RbCdSb (No. 129)
functional: hybrid DFT (HSE06)
calculated E_gap: 0.13 eV